DFT results

compound & symmetry & functional & static refractive index n(0) & ε$_{∞}$ & refractive index at 589 nm & long-wavelength birefringence & birefringence at a wavelength of 589 nm & direct absorption onset at α = 1 μm⁻¹ [eV] \\
\hline
LiZn$_{4}$P$_{3}$ & R$\bar{3}$m & r²SCAN shifted to the HSE06 gap & 3.22 & 10.3 & 3.78 & 0.052 & 0.003 & 2.20 \\